Computed values

- Pb3F5I (space group Cmc21), at 1.5 GPa: PET-OMat-S (machine-learned potential) average volume per atom 20.3 Å3/atom